DFT results

Crystal & Space group & Functional & Volume [Å³/atom] \\
\hline
PdIn2 & I4/mcm & MACE-MPA-0 (machine-learned potential) & 21.1 \\
NiAg2Cu2Al5 & Cm & PET-OMat-S (machine-learned potential) & 15.2 \\
Ge$_2$Te$_3$ & R-3m & SevenNet-l3i5 (machine-learned potential) & 28.0 \\
BaCuF6 & R-3m & SevenNet-l3i5 (machine-learned potential) & 14.3 \\